Computed values

ClV⁺ center in 3C-SiC with a side Sn atom and a back Ge atom under (+0.6, +0.2, 0)% strain | PBE (216 sites) | zero-field splitting D: 958.8 MHz | rhombic splitting E: 11.4 MHz | contact coupling a of ¹³C at C1: 83.2 MHz | dipolar coupling b of ¹³C at C1: 19.9 MHz